Calculated properties

SevenNet-l3i5 (machine-learned potential) gives Hf2OZr2 (P-3m1) (remark: doubtful: the cell is unstable against strain in DFT) a shear modulus (Hill average) of 38.09 GPa, a Young's modulus (Hill average) of 105.4 GPa, an elastic constant C11 of 219.2 GPa, an elastic constant C12 of 124.7 GPa, an elastic constant C13 of 125.9 GPa and an elastic constant C33 of 178.2 GPa.

PET-OMAD-S (machine-learned potential) gives Be2Hg4Se5Te (P3m1) a formation energy of -0.24 eV per atom.

PBEsol predicts that L12 Tl3Y has a bulk modulus of 57 GPa.

r2SCAN gives Ba5CaSi2O2 (Imm2) a formation energy of -1.42 eV per atom.

HSE06 gives OS3Si2 (C2) ((010)-plane biaxial strain: +2%) a longest distance from S to its first shell of neighbours of 2.145 Å and a strain normal to the (010) plane of -0.805 %.

r2SCAN+SOC gives PSr2 (I41/amd) a volume of 41.1 Å³ per atom.

r2SCAN gives GaSrZn2 (R-3m) a volume of 22.7 Å³ per atom.

r2SCAN gives Pb3CdSSe3 (Cm) a volume of 27.1 Å³ per atom.

BEEF-vdW gives MgSnTe4Zn2 (I-4) a formation energy of -0.43 eV per atom.

WC predicts that AlInO6W (P312) has a calculated smallest direct gap of 2.524 eV.

r2SCAN gives Rh2Sn3Si (Fmm2) (remark: without LO-TO splitting) a highest zone-center phonon of 247 cm⁻¹.

SevenNet-0 (machine-learned potential) predicts that CaLa2Li3 (P4/mmm) has a bulk modulus of 24 GPa.

SCAN gives Cu2Pt (Fm-3m) a density of states within about 0.2 eV of the Fermi level of 0.404 states/eV per atom and a mean Fermi velocity of 3.300 10⁵ m/s.

MACE-MPA-0 (machine-learned potential) gives CCrHf (P3m1) a bulk modulus of 168 GPa.

PBEsol gives Cs2F6PbZn (Fm-3m) a static dielectric constant of 12.9.

PET-MAD-S 1.6 (machine-learned potential) gives AgBeAs (P63/mmc) (remark: without LO-TO splitting) a highest zone-center phonon of 581 cm⁻¹.

r2SCAN+D3(BJ) predicts that MoSe4W (Cm) (at p = 2 GPa) has a volume of 19.7 Å³ per atom.

r2SCAN gives Ca2S3Sr (P-3m1) an elastic constant C13 of 36.35 GPa, an elastic constant C33 of 102.5 GPa, an elastic constant C44 of 47.01 GPa, a Poisson's ratio (Hill average) of 0.221, a longitudinal speed of sound in a polycrystal of 6.123 km/s and a transverse speed of sound in a polycrystal of 3.664 km/s.

PBEsol gives HfIn6La2Zn3 (C2/m) a calculated band gap of 0.00 eV.

r2SCAN+D3(BJ)-ATM gives MgTi5 (P-6m2) (at p = 5 GPa) a volume of 17.0 Å³ per atom.

HSE06 predicts that HfPt2S6 (C2/m) has a calculated smallest direct gap of 2.159 eV.

AFQMC gives Ga2O3 (R3m) a cohesive energy of 4.888 eV/atom. Experiment gives Ga2O3 (C2/m) a cohesive energy of 4.94 eV per atom (heats of formation).

HSE06 gives PtRu5 (P-62m) a calculated band gap of 0.00 eV.

SOGGA11 predicts that AlMoNbNi (F-43m) has a volume of 15.0 Å³ per atom.